DFT results

Compound  Symmetry  Theory  Remark  Formation energy [eV/atom]
Cr3Si-type PtTa3  -  r2SCAN  -  -0.45
AlVO3  P21/m  LDA  not the ground state; doubtful: it includes the strain energy of another functional's geometry  -2.76